Computed values

Q: What does r²SCAN on r²SCAN+rVV10 geometries give for one CO molecule in glassy SiO2 of low density (most favorable site in one cell, center to nearest glass atom 3.28 Å before insertion, shortest contact after insertion 3.23 Å for C–O) (remark: not checked against measurements; the glass is a bond-switching model)?
A: The incorporation energy relative to the isolated gas species (negative if bound) is -0.12 eV.

Q: What does DD-PBE0 on r²SCAN geometries give for an extra Mo atom in amorphous Ga2O3 (charge +3, Fermi level at mid-gap, mean over cells' lowest sites) (remark: not checked against measurements; a learned potential made the glass; an electronic state is unsure)?
A: The insertion energy relative to an isolated Mo atom is -8.36 eV.